First-principles data

| Compound | Space group | Theory | Result |
|---|---|---|---|
| Sr$_{6}$ScAl(BO$_{3}$)$_{6}$ | R$\bar{3}$, no. 148 | DFT-r2SCAN | ρ 4.19 g cm⁻³; energy relative to the most stable decomposition products -17 meV per atom; energy of cohesion 6.48 eV/atom |
| PdBe2 | I4/mmm | DFT-r2SCAN | ρ 6.70 g cm⁻³; energy relative to the most stable decomposition products 95 meV per atom; energy of cohesion 4.25 eV/atom; density of states at the Fermi level 0.31 per eV per atom |
| CsMnO$_{2}$ | Pbca, no. 61 | r2SCAN+U | ρ 4.80 g cm⁻³; energy relative to the most stable decomposition products 119 meV per atom; density of states at the Fermi level 0.27 per eV per atom |
| PbSnGeTe$_{3}$ | P3m1, no. 156 | r2SCAN+rVV10 | ρ 7.02 g cm⁻³; energy relative to the most stable decomposition products 29 meV per atom; energy of cohesion 3.28 eV/atom |
| Ba$_{2}$AgCd$_{2}$V$_{3}$O$_{12}$ | I4$_{1}$/acd, no. 142 | DFT-r2SCAN | ρ 5.35 g cm⁻³; energy relative to the most stable decomposition products 32 meV per atom; energy of cohesion 5.25 eV/atom |
| Bi$_{2}$SbTe$_{3}$ | P$\bar{3}$m1, no. 164 | DFT-r2SCAN | ρ 7.24 g cm⁻³; energy relative to the most stable decomposition products 59 meV per atom; energy of cohesion 2.48 eV/atom; density of states at the Fermi level 0.027 per eV per atom |
| BaSr$_{7}$Si$_{4}$O$_{16}$ | P1, no. 1 | DFT-r2SCAN | ρ 4.68 g cm⁻³; energy relative to the most stable decomposition products 5 meV per atom; energy of cohesion 6.10 eV/atom |
| HfB$_{2}$O$_{5}$ | Pbcn, no. 60 | DFT-r2SCAN | ρ 5.05 g cm⁻³; energy relative to the most stable decomposition products 52 meV per atom; energy of cohesion 7.11 eV/atom |
| DyNiSi | Pnma, no. 62 | DFT-r2SCAN | ρ 8.22 g cm⁻³; energy relative to the most stable decomposition products -22 meV per atom; density of states at the Fermi level 0.57 per eV per atom |
| ScRu2Ge2 | I4/mmm | DFT-PBEsol | ρ 7.86 g cm⁻³; energy relative to the most stable decomposition products 118 meV per atom; density of states at the Fermi level 0.62 per eV per atom |
| PtAu3H2 | Cmcm | r2SCAN+D4 | ρ 16.69 g cm⁻³; density of states at the Fermi level 0.176 per eV per atom |
| Ta2MoCN2 | P3m1 | DFT-PBEsol | ρ 13.11 g cm⁻³; energy relative to the most stable decomposition products 62 meV per atom; density of states at the Fermi level 0.18 per eV per atom |
| LiNb$_{3}$ | Pm$\bar{3}$n, no. 223 | DFT-r2SCAN | ρ 6.94 g cm⁻³; energy of cohesion 4.83 eV/atom; density of states at the Fermi level 1.209 per eV per atom |
| AgAlGe$_{2}$As$_{4}$ | I$\bar{4}$, no. 82 | DFT-r2SCAN | ρ 5.13 g cm⁻³; energy relative to the most stable decomposition products 64 meV per atom; energy of cohesion 3.34 eV/atom |
| SrHf(BO3)2 | R-3 | DFT-r2SCAN | ρ 5.25 g cm⁻³; energy relative to the most stable decomposition products -14 meV per atom; energy of cohesion 6.96 eV/atom |
| Tl$_{2}$SiTe$_{3}$ | P2$_{1}$/c, no. 14 | r2SCAN+rVV10 | ρ 7.01 g cm⁻³; energy relative to the most stable decomposition products -4 meV per atom; energy of cohesion 3.10 eV/atom |